r2SCAN+rVV10 predicts that C3H10I3NO3Pb (C2) has a rigidity modulus of 4.8 GPa, a Young's modulus of 13.1 GPa, a lateral contraction ratio ν of 0.36, a density of 3.62 g/cc, a bulk modulus (K) of 14.4 GPa and a Ranganathan–Ostoja-Starzewski anisotropy index of 2.9.

r2SCAN gives ScTi3Pd12 (P4/mmm) a distance between the nearest titanium and palladium atoms of 2.69 Å, a Pd–Pd nearest-neighbor distance of 2.74 Å and a distance between the nearest scandium and palladium atoms of 2.77 Å.